DFT results

| crystal | space group | system | functional | remark | result |
|---|---|---|---|---|---|
| β-Sr2SiO4 | P21/c, no. 14 | - | AM05 | - | theoretical Eg 4.63 eV |
| Pd4Ag(10-11) surface | R-3m, no. 166 | film thickness 9.5 Å | DFT-PBEsol | - | electronic DOS in a window of about ±0.2 eV centered on the Fermi energy 1.708 states/eV per atom |
| NbPtSi(010) surface | Pnma, no. 62 | film thickness 3.8 Å | r²SCAN+SOC | doubtful: it includes the strain energy of another functional's geometry | specific surface energy 2.31 J/m² |
| Au3In5Sb | Imm2, no. 44 | - | DFT-HSE06 | doubtful: it includes the strain energy of another functional's geometry | ΔHf -0.22 eV/atom |